Computed values

an orthorhombic (Pca2_1) Hf0.5Zr0.5O2(001) ferroelectric capacitor with Mo(110) electrodes at zero bias (8 cation planes thick, ordered alloy, bcc Mo strained to fit the film, abrupt single-domain model, polarization counted from cubic fluorite, with Zr in place of all the outermost cations at its top interface, polarized away from the top interface, planes counted from the interface that the polarization points away from) was studied in r2SCAN+rVV10 (remark: not checked against measurements), where its N(EF) in cation plane 7 equals 0.0071 per eV per cation and its N(EF) in cation plane 8 equals 0.14 per eV per cation.

the short-circuited Ru/wz-Al0.86B0.14N/Ru heterostructure with all layers (0001)-oriented (8 cation planes thick, ordered alloy with zigzag chains of the rarer cation, hcp Ru strained to fit the film, single domain, planes counted from the interface that the polarization points away from) was studied in r2SCAN+rVV10 (remark: not checked against measurements; an interface reacted), where its N(EF) in cation plane 7 equals 0.0050 per eV per cation and its N(EF) in cation plane 8 equals 0.019 per eV per cation.

Within r2SCAN+rVV10, a shorted capacitor of polar (Pca21) Hf0.5Zr0.5O2 (001) on Ti-ended TiN(111) and under RuAl(110) (8 cation planes thick, ordered alloy, rock-salt TiN and CsCl-type RuAl strained to fit the film, abrupt single-domain model, polarization counted from cubic fluorite, polarized away from the top interface, planes counted from the interface that the polarization points away from) (remark: not checked against measurements; the film became distorted at an interface) is found to have a N(EF) in cation plane 7 of 0.045 per eV per cation and a N(EF) in cation plane 8 of 0.32 per eV per cation.

Within r2SCAN+rVV10, a wurtzite-type Al0.67Sc0.33N(0001) capacitor with Ti-terminated TiN(111) electrodes at zero bias (8 cation planes thick, ordered alloy with zigzag chains of the rarer cation, rock-salt TiN strained to fit the film, single domain, with In in place of all the outermost cations at its top interface, polarized toward the top interface, planes counted from the interface that the polarization points away from) (remark: not checked against measurements; the electrode is strained by up to 5.6%; an interface reacted) is found to have a N(EF) in cation plane 7 of 0.037 per eV per cation and a N(EF) in cation plane 8 of 0.17 per eV per cation.

a short-circuited IrAl(110)/wurtzite AlN(0001)/IrAl(110) capacitor (8 cation planes thick, CsCl-type IrAl strained to fit the film, abrupt single-domain model, polarized from bottom to top, with one N vacancy in the outermost layer at the bottom interface, one per 83 Å², neutral cell, planes counted from the interface that the polarization points away from) was studied in r2SCAN+rVV10 (remark: not checked against measurements; the electrode is strained by up to 5.8%; an electrode reconstructed), where its N(EF) in cation plane 7 equals 0.0038 per eV per cation and its N(EF) in cation plane 8 equals 0.014 per eV per cation.